Calculated properties

[RPBE on r²SCAN geometries] RhSi [Pnma], dissolved Zn, rich limits set by the pure elements or spontaneous vacancies, ignoring other compounds (remark: the same calculation in r2SCAN missed its lab check): equilibrium activation energy of diffusion by Si vacancies, from its most stable site (Rh-rich) = 1.80 eV, equilibrium activation energy of diffusion by Si vacancies, from its most stable site (Si-rich) = 4.37 eV